Simulation summary

At the HSE06 level, Cu5Ti2I13 [P1] shows a calculated bandgap energy of 1.0 eV. At the a learned potential, which relaxed it where DFT didn't level, V2Zr3SiSb3 [No. 193] shows a relaxed volume (MLIP only) of 18.81 Å³ per atom, a MLIP formation energy of the MLIP-relaxed structure of -0.581 eV atom⁻¹ and an energy above hull (E_hull) from relaxation with only a machine learning interatomic potential of 164 meV atom⁻¹. At the r²SCAN level, FeOCl-type zirconium nitride iodide shows a net magnetization of 0.0 μB per atom. At the r²SCAN level, CaMnFeGe2 [Cmme] shows a net magnetization of 0.0 μB per atom.